Q: What does ωB97M-V/SMD//B3LYP-D4 with no outer waters give for [Ru(NH₃)₅(H₂O)₂]⁴⁺(aq) (capped-trigonal-prismatic geometry, singlet state)?
A: The minimum WBI(Ru–N_ammine) is 0.49, the highest Ru-NH3 Wiberg bond index is 0.61, the Ru–O_w Wiberg bond index (min) is 0.30 and the max. WBI(Ru–OH2) is 0.35.

Q: What does rev-vdW-DF2//r2SCAN+rVV10 give for the etch step *Mo + *OH + HCl(g) → *Mo-Cl + H2O(g) (HCl turning OH into H2O; once the site has reacted with 1 HCl) on half-monolayer (2×1) O adlayer in threefold sites on Mo(110) (in-plane supercell area: 1.12 nm2) (remark: not checked against measurements; other bonds change too)?
A: The reaction energy ΔE = E(separated products) − E(separated reactants), best site found is -0.47 eV.

Task: estimate the r2SCAN result for S on O's site next to Sn on Hf's site in monoclinic HfO2 (space group P21/c) (in its lowest form at each charge) (remark: not checked against measurements).
Answer: relaxation volume at charge -2, Fermi level at the top of the valence band 18.3 Å^3, relaxation volume in charge state -2 with the Fermi level at the conduction band minimum 16.6 Å^3, dE_f/dε_∥ ((001) biaxial strain, tension positive, charge state -2, E_F = E_VBM) -527 meV/% and rate of change of formation energy with axial tensile strain, stress applied along [100] only, charge -2, electron chemical potential at the valence band maximum -162 meV/%

Q: What does optB86b-vdW on r2SCAN geometries give for Mg diffusing by the vacancy mechanism in Ru₂Al₃ intermetallic (space group I4/mmm, No. 139) (on the Al sublattice, in a pair with one Al vacancy) (remark: not checked against measurements; an upper bound; activation energies built on it missed their lab check)?
A: The activation energy for migration within the (001) plane is 0.98 eV, the upper bound on the migration barrier for three-dimensional diffusion is 3.42 eV and the highest transition-state energy among the impurity hops, referenced to the ground-state impurity–vacancy complex is 0.50 eV.

Task: estimate the RPBE-D3//r2SCAN+rVV10 result for MoO₂Cl₂ on the (111) face of fluorinated bixbyite Y₂O₃ with 9.3 F/nm² (associative (non-dissociative) adsorption at 0.52 nm⁻²) (remark: not checked against measurements; one of several forms of this termination).
Answer: electronic adsorption energy ΔE_ads, exothermic negative -1.50 eV

Task: estimate the optB88-vdW//rev-vdW-DF2 result for the formation of AlI₂* and I* from AlI₃* on the Al/Rh-terminated RhAl(110) slab with CH₂CHCH₂ preadsorbed at a surface density of 3.0 nm⁻² (periodic surface cell of 1.01 square nanometres) (remark: the same calculation in rev-vdW-DF2 missed its lab check on clean surfaces' barriers; no saddle, and the path may rise further).
Answer: E_max(proposed path) − E(adsorbed reactant) 0.77 eV and E_max of the proposed path vs. gas-phase reactant -1.58 eV

Task: estimate the HSE06 result for V_O with H and F added, near the amorphous Al₂O₃/amorphous SiO₂ interface (0.6 Å into the a-Al₂O₃ from interface 1) (remark: one site in one model; shallow levels aren't counted; includes a wider rearrangement of the stack).
Answer: stable charge state at the a-Al₂O₃ VBM 2 e and stable charge state at the CBM of amorphous Al₂O₃ 0.00 e

Task: estimate the r2SCAN molecular dynamics result for the recoil ejection of Ru from the surface of Ru(0001), with a quarter layer of O in hcp hollows (2×2) (Ru kicked along the outward surface normal with 8.108 eV, bonded by 9 Ru-Ru bonds, 1.23 Å beneath the topmost atom, 1.01 nm² supercell, T = 0 K, single trajectory).
Answer: displacement of Ru along the outward surface normal after 142.87 fs 3.52 Å and displacement of Ru along the outward surface normal after 181.87 fs 4.01 Å

Q: What does binary-encounter-Bethe (BEB) theory on Hartree-Fock orbitals with an ωB97M-V threshold give for gaseous BF3(NCMe) (name: (acetonitrile)trifluoroboron) (remark: not checked against measurements; its ionization threshold is unsure)?
A: The Maxwellian electron-impact ionization rate coefficient at T_e = 2 eV is 2.6e-17 m³/s and the Maxwellian electron-impact ionization rate coefficient at T_e = 3 eV is 4.3e-16 m³/s.

Task: estimate the LAK on r2SCAN geometries result for an O atom (bonded to 2 Ga and 2 Zn; 2.30 Å from the defect) at an O vacancy with one H 2.9 Å away (charge -1; as H on metal; the missing O was bonded to 2 In, 1 Ga and 1 Zn; the metals nearest to the vacant site are Ga at 1.6 Å, In at 1.9 Å, Zn at 2.3 Å, In at 2.3 Å and Zn at 3.0 Å) in non-crystalline In–Ga–Zn oxide with [In]:[Ga]:[Zn] = 2:1:1 (remark: such values missed their lab check; a learned potential made the glass; it may ionize in a larger cell; metals trap two of the electrons, and in HSE06 such forms are almost never as stable as charge +1).
Answer: oxygen-17 quadrupolar coupling C_Q 2.01 MHz

Q: What does HSE06 give for interstitial H in amorphous In-Ga-Sn oxide (In:Ga:Sn = 1:1:1) (mean over sites) (remark: a learned potential made the glass; not checked against measurements; the RPA puts such levels lower in energy; some of its traps are shallow in r2SCAN, and may ionise in a larger cell)?
A: The (+1/-1) charge transition level below the CBM is -0.66 eV and the thermodynamic transition level ε(+1/-1) measured downwards from the CBM, after any downhill hop in each charge state is -0.67 eV.

Task: estimate the RPBE ΔSCF on r2SCAN+rVV10 geometries result for an N atom (in C9H17N2Zr; bonded to 2 C and Zr, and to Ti of the surface) of reacted ZrCp(NMe2)3 (split into C9H17N2Zr (on Si and Ti) and C2H6N (on Ti)) on bare C54-TiSi2(001) (coverage 0.64 per nm²) (remark: not checked against measurements; the thin slab distorts; the surface is metastable, as it has a lower form; other products may be lower).
Answer: core-level N 1s binding-energy shift (relative to N bonded to 2 C and Zr in gaseous ZrCp(NMe2)3, a mean over 3 such atoms, after adding the adsorbate-free surface's work function) -0.71 eV

Task: estimate the r2SCAN + transition-state theory with a kT/h prefactor result for near-interface Si dangling bond (back bonds: 2 Si, 1 O) in Al₂O₃ on Si(001) (0.6 Å into the Si from interface 1, the upper (001) face of Si against Al2O3, total charge 0, reaction: Si-H + NH3 → Si-NH2 + H2) (remark: one path at one site in one model; the bonds that change differ from those named; not checked against measurements).
Answer: log10(k_forward [s⁻¹]), ZPE included, at 125 °C 0.9 and log10(k_forward [s⁻¹]), ZPE included, at 400 °C 6.0

Task: estimate the r2SCAN result for an O atom (bonded to 1 In, 1 Ga and 1 Zn; 3.61 Å from the defect) at interstitial H (charge +1; as a hydroxyl; nearest metals Ga at 2.4 Å, In at 2.5 Å, Zn at 2.6 Å, Zn at 2.7 Å and In at 3.2 Å) in non-crystalline In–Ga–Zn oxide with [In]:[Ga]:[Zn] = 2:1:3 (remark: not checked against measurements; a learned potential made the glass; includes a lasting rearrangement of the glass; without the cell's charged background, about 0.2 eV higher per unit of positive charge; with the core hole its sign may differ).
Answer: initial-state ΔBE(O 1s) vs. the O mean in the defect-free film -0.18 eV and initial-state O 1s core-level binding energy shift relative to the same atom in the defect-free structure 0.08 eV

Task: estimate the r2SCAN+rVV10//rev-vdW-DF2 result for an adlayer of CH3CH(CH2)CH3 on Al-terminated D023-ZrAl3(110) (1.47 nm² cell) (remark: not checked against measurements; the surface itself rearranges; may be far too high, as forms that rebuild the surface were set aside).
Answer: E_form per adsorbate (mean, 6.1 nm⁻², reference states CH₄(g), H₂(g)) 3.20 eV

Q: What does r2SCAN+rVV10 give for the initially clean TiO₂-terminated tetragonal SrTiO₃(001) slab with 7.4 HBr per square nanometre adsorbed (in-plane supercell area: 1.21 nm2) (remark: a rebuilt layer, which a real surface needn't reach)?
A: The mean length of the Br-Ti bonds formed by added Br with Ti coordination number 1 is 2.432 Å.